Simulation summary

We ran DFT (r2SCAN) on U2SbN2 (I4/mmm, #139) and found that its nearest-neighbour U–N distance is 2.26 Å and its nearest-neighbour U–Sb distance is 3.38 Å.
We ran r2SCAN+rVV10 on the (01-12) surface of MgSe (R3m) (ending in half a plane of Mg over Se, from the bulk band edges) and found that its VBM depth below vacuum is 7.33 eV.